First-principles data

DD-PBE0 on HSE06 geometries gives interstitial Cu in α-Al2O3 in R-3c (charge +2, spin 1/2, about Ci symmetry, nucleus: Al with 6 O at 1.81 to 2.07 Å, 2.83 Å from the atom with the most spin, mean of 2 alike) a ²⁷Al quadrupolar coupling constant of -2.53 MHz and a Voronoi spin population of the atom of -0.001 electrons. PBEsol on HSE06 geometries predicts that As on Al's site in wurtzite AlN in P63mc (charge -3, spin 1/2, about C1 symmetry, nucleus: Al with 4 N at 1.86 to 1.90 Å, 4.8 Å from the atom with the most spin) (remark: this charge is never the stable one) has a ²⁷Al quadrupolar coupling constant of -2.72 MHz and a Voronoi spin population of the atom of 0.009 electrons.